Calculations on the reaction Al(N(CH3)2)3* → Al(N(CH3)2)2* + N(CH3)2* on Al-terminated θ-CuAl2(001) precovered with 2.2 dmap per nm² (1.83 nm² cell, dmap: 1-dimethylamino-2-propoxide) with harmonic transition-state theory on r2SCAN+rVV10//rev-vdW-DF2 (remark: the same calculation in rev-vdW-DF2 missed its lab check on clean surfaces' barriers; the layer rearranges into a higher form than its reference, and a lower one may exist; the surface itself rearranges; may be too fast, as any rise to the separated fragments isn't counted) yield a lg(k_fwd/s⁻¹) at 200 °C of -4.1, a lg(k_fwd/s⁻¹) at 300 °C of -1.1 and a lg(k_fwd/s⁻¹) at 400 °C of 0.9. With harmonic transition-state theory on RPBE//rev-vdW-DF2, we obtain for the splitting of surface-bound PH into adsorbed hydrogen and phosphorus atoms on Co/Si-terminated CoSi2(110) a lg(k_fwd/s⁻¹) at 200 °C of 11.4, a lg(k_fwd/s⁻¹) at 300 °C of 11.8, a lg(k_fwd/s⁻¹) at 400 °C of 12.1 and a log10 k_b (s⁻¹ per site, unit coverages) at 300 °C of 7.9. With harmonic transition-state theory on rev-vdW-DF2, we obtain for the reaction AlH2(EtCp)* → AlH(EtCp)* + H* on Al-terminated Ni2Al3(10-11) (remark: this method missed its lab check on barriers; an adsorbate's ring lies on the surface, and has nearly left its metal) a lg(k_fwd/s⁻¹) at 200 °C of 10.7, a lg(k_fwd/s⁻¹) at 300 °C of 11.6 and a lg(k_fwd/s⁻¹) at 400 °C of 12.2. Calculations on the reaction Ru(PhEt)(chd)* → Ru(cyclo[CH2CHCHCHCHCH])(PhEt)* + H* on Ru(0001) precovered with 7.5 CO per nm² (1.59 nm² cell, PhEt: ethylbenzene, chd: 1,3-cyclohexadiene) with harmonic transition-state theory on r2SCAN+rVV10//rev-vdW-DF2 (remark: the same calculation in rev-vdW-DF2 missed its lab check on clean surfaces' barriers; may be too fast, as any rise to the separated fragments isn't counted) yield a lg(k_fwd/s⁻¹) at 200 °C of 5.6, a lg(k_fwd/s⁻¹) at 300 °C of 6.9 and a lg(k_fwd/s⁻¹) at 400 °C of 7.8. Calculations on the dissociation of adsorbed CH3N(CH2)CHCH(O)N(CH3)CH3 into adsorbed CH3N(CH)CHCH(O)N(CH3)CH3 and H on Co(0001) with harmonic transition-state theory on r2SCAN+rVV10//rev-vdW-DF2 (remark: the same calculation in rev-vdW-DF2 missed its lab check on barriers) yield a lg(k_fwd/s⁻¹) at 200 °C of 9.1, a lg(k_fwd/s⁻¹) at 300 °C of 9.8, a lg(k_fwd/s⁻¹) at 400 °C of 10.3 and a log10 k_b (s⁻¹ per site, unit coverages) at 300 °C of 6.8. With harmonic transition-state theory on optB88-vdW//rev-vdW-DF2, we obtain for the Hf(NH)F4* fragmentation step giving HfF4* + NH* on a HfN(100) slab with an Hf/N mixed termination (remark: the same calculation in rev-vdW-DF2 missed its lab check on barriers) a lg(k_fwd/s⁻¹) at 200 °C of -11.9, a lg(k_fwd/s⁻¹) at 300 °C of -7.6, a lg(k_fwd/s⁻¹) at 400 °C of -4.6 and a log10 k_b (s⁻¹ per site, unit coverages) at 300 °C of 8.6. Calculations on the rearrangement of adsorbed Ta(CH3O)4(NH3) to adsorbed Ta(CH3OH)(CH3O)3(NH2) on the N-terminated (10-11) surface of ε-TaN with harmonic transition-state theory on rev-vdW-DF2 (remark: this method missed its lab check on barriers) yield a lg(k_fwd/s⁻¹) at 200 °C of 3.4, a lg(k_fwd/s⁻¹) at 300 °C of 5.1, a lg(k_fwd/s⁻¹) at 400 °C of 6.4 and a log10 of the reverse rate constant in s⁻¹ at 300 °C of 8.5. With harmonic transition-state theory on RPBE//rev-vdW-DF2, we obtain for the dissociation Si3H8* → SiH3SiHSiH3* + H* on the mixed Ru/Si-terminated RuSi(110) surface (CsCl structure) precovered with 3.1 PF3 per nm² (surface cell area 0.97 nm²) (remark: an adsorbate has partly split; it may split as it lands) a lg(k_fwd/s⁻¹) at 200 °C of 8.6, a lg(k_fwd/s⁻¹) at 300 °C of 9.3 and a lg(k_fwd/s⁻¹) at 400 °C of 9.9. Calculations on the reaction SiHCl3* → SiHCl2* + Cl* on Si-terminated tetragonal MoSi2(112) precovered with 19.4 Mo per nm² (1.24 nm² cell) with harmonic transition-state theory on RPBE//rev-vdW-DF2 (remark: an adsorbed state may be short-lived; it may split as it lands; no saddle was found on the path; further bonds break past the saddle) yield a lg(k_fwd/s⁻¹) at 200 °C of 7.6, a lg(k_fwd/s⁻¹) at 300 °C of 8.6 and a lg(k_fwd/s⁻¹) at 400 °C of 9.3. With harmonic transition-state theory on rev-vdW-DF2, we obtain for the decomposition of chemisorbed or physisorbed CHCHCHCHCH to surface-bound CHCHCHCHC and H on Al/Ru-terminated RuAl(110) (remark: this method missed its lab check on barriers) a lg(k_fwd/s⁻¹) at 200 °C of 13.0, a lg(k_fwd/s⁻¹) at 300 °C of 13.1, a lg(k_fwd/s⁻¹) at 400 °C of 13.1 and a log10 k_b (s⁻¹ per site, unit coverages) at 300 °C of 6.7. With harmonic transition-state theory on RPBE//rev-vdW-DF2, we obtain for CHCHCCHCH* dissociation into CHCHCCH* and CH* on Ir(100) a lg(k_fwd/s⁻¹) at 200 °C of -1.5, a lg(k_fwd/s⁻¹) at 300 °C of 1.1, a lg(k_fwd/s⁻¹) at 400 °C of 2.9 and a log10 k_b (s⁻¹ per site, unit coverages) at 300 °C of -1.1. Calculations on the reaction SiH3Cl* → SiH3* + Cl* on Si-terminated TaSi2(10-12) precovered with 7.9 CH3O per nm² (1.53 nm² cell) with harmonic transition-state theory on r2SCAN+rVV10//rev-vdW-DF2 (remark: the same calculation in rev-vdW-DF2 missed its lab check on clean surfaces' barriers; the surface itself rearranges; an adsorbed state may be short-lived; it may split as it lands; the layer has a lower arrangement that the search missed; the search may have missed a lower arrangement of the layer; may include a further rebuilding of the surface; no saddle, and the path may rise further) yield a lg(k_fwd/s⁻¹) at 200 °C of 7.4, a lg(k_fwd/s⁻¹) at 300 °C of 8.4 and a lg(k_fwd/s⁻¹) at 400 °C of 9.0. Calculations on the bond-scission step SiH3N(C(CH3)(NCH3))(CH3)* -> SiH2N(C(CH3)(NCH3))(CH3)* + H* on Ni/Si-terminated NiSi(010) in the b < a < c axis setting with harmonic transition-state theory on r2SCAN+rVV10//rev-vdW-DF2 (remark: the same calculation in rev-vdW-DF2 missed its lab check on barriers; it probably has a faster way to split) yield a lg(k_fwd/s⁻¹) at 200 °C of 12.3, a lg(k_fwd/s⁻¹) at 300 °C of 12.3, a lg(k_fwd/s⁻¹) at 400 °C of 12.3, a log10 k_b (s⁻¹ per site, unit coverages) at 300 °C of 3.4 and a common logarithm of the reaction probability per molecule striking the surface from the gas at 300 °C of 0.0. With harmonic transition-state theory on r2SCAN+rVV10//rev-vdW-DF2, we obtain for the reaction Al(CH3CH(CH2)CH3)2Cl* → Al(CH3CH(CH2)CH3)Cl* + CH3CH(CH2)CH3* on Al-terminated D023-ZrAl3(110) (remark: the same calculation in rev-vdW-DF2 missed its lab check on barriers; no saddle, as the path falls straight to the products) a lg(k_fwd/s⁻¹) at 200 °C of 13.0, a lg(k_fwd/s⁻¹) at 300 °C of 13.0, a lg(k_fwd/s⁻¹) at 400 °C of 12.9, a log10 k_b (s⁻¹ per site, unit coverages) at 300 °C of 10.3 and a common logarithm of the reaction probability per molecule striking the surface from the gas at 300 °C of 0.0. Calculations on the reaction Si3H8* → SiH3SiHSiH3* + H* on Si-terminated Mo3Si(110) precovered with 5.9 I per nm² (1.35 nm² cell) with harmonic transition-state theory on optB88-vdW//rev-vdW-DF2 (remark: the same calculation in rev-vdW-DF2 missed its lab check on clean surfaces' barriers; it may split as it lands; the layer rearranges into a higher form than its reference, and a lower one may exist) yield a lg(k_fwd/s⁻¹) at 200 °C of -3.1, a lg(k_fwd/s⁻¹) at 300 °C of -0.8 and a lg(k_fwd/s⁻¹) at 400 °C of 0.8. With harmonic transition-state theory on rev-vdW-DF2, we obtain for the reaction SiH3N(CH3)2* → N(CH3)2* + SiH3* on Si-terminated C54-TiSi2(111) precovered with 3.9 (Cp) per nm² (surface cell area 1.82 nm²) (remark: this method missed its lab check on clean surfaces' barriers; it may split as it lands; the layer has a lower arrangement that the search missed; the surface itself rearranges; the layer rearranges into a higher form than its reference, and a lower one may exist; getting through the layer probably has a higher barrier; may be too fast, as any rise to the separated fragments isn't counted) a lg(k_fwd/s⁻¹) at 200 °C of -1.3, a lg(k_fwd/s⁻¹) at 300 °C of 0.6 and a lg(k_fwd/s⁻¹) at 400 °C of 1.9.